- BeOsSi in Ama2, no. 40: r²SCAN G-modulus 188 GPa, Young's modulus of elasticity 453 GPa
- Rh<sub>6</sub>Co<sub>5</sub>Si in P4/mmm, no. 123, spin polarisation off: r²SCAN calculated band-gap energy 0.0 eV